Calculated properties

Cs2AlGaC4O12 (P-1, triclinic) by HSE06 → energy of mixing from CsAlC2O6 and CsGaC2O6 in the R-3 structure 0.808 meV/atom
RuWO5 (Amm2), (110) surface, 4.0 Å film by TM (remark: doubtful: a missing or small moment may come from starting with too little spin, or none) → electron affinity 6.7 eV